Simulation summary

Li3BiBrCl5 [P1] by DFT-r2SCAN → V/N 23 Å³/atom
NaBP2O7 [P2/c] by HSE06, on the structure from r2SCAN+rVV10 → electronic contribution to the relative permittivity at the HSE06 level 2.10
Pd6Zn2SiP [P4mm] by DFT-PBEsol → formation enthalpy -0.6 eV per atom
Li2BaBi2 [P4/nmm], wavelength: 633, thickness: 10 by r2SCAN, from the optical spectrum → ωp,intra 4.35 eV
CuGe2P3 [Cmc21] by HSE06+D3 → magnetic moment 0.0 μB/atom
NbS2Cl2 [C2/m] by vdW-DF-cx → magnetic moment 0.0 μB/atom
BaIn3Ge [I4mm] by r2SCAN, for the best-conducting or the mean polarisation → lowest plasmon energy (best-conducting or mean polarization) 10.97 eV
KPtH2 [P4/mmm] by DFT-r2SCAN → magnetic moment 0.0 μB/atom